First-principles data

Formula; System; Functional; Remark; E_vac − E_VBM [eV]
Sb2STe2; sheet, +1.2% biaxial strain in its plane; DFT (r2SCAN); -; 5.5
CdBr2; sheet; DFT-LDA; -; 7.2
S1 Se3 Ti2; atomically thin sheet; DFT (r2SCAN); -; 6.4
Pt1 Se4 Sn1; atomically thin sheet, uniaxial strain of +1.2% in the sheet plane, transverse to the shortest primitive vector; PBE0@PBE; -; 6.4
WSeTe; sheet; hybrid DFT (HSE06); doubtful; 5.6
S2 Zr1; atomically thin sheet, uniaxially strained by +4% along a shortest lattice vector, transverse dimensions unchanged; DFT (PBE); -; 6.5
In1 Sc1 Te3; atomically thin sheet; DFT (PBEsol); doubtful; 4.9
As2 Ge1 S1 Te3; atomically thin sheet; DFT-LDA; doubtful; 5.1
Bi2 S3; atomically thin sheet, strained -2% along both in-plane axes; WC; -; 6.6
MoS2; sheet, +1% uniaxial strain along a shortest lattice vector; DFT-LDA; -; 6.1
GeBi2STe3; sheet, +4.5% uniaxial strain in its plane, at right angles to a shortest lattice vector, other dimensions held; hybrid DFT (HSE06); doubtful: the k-points may have missed a band edge, or a crossing of bands; 5.6
Hf1 O1 Se1; atomically thin sheet, strained +0.5% along both in-plane axes; DFT (PBEsol); doubtful; 3.6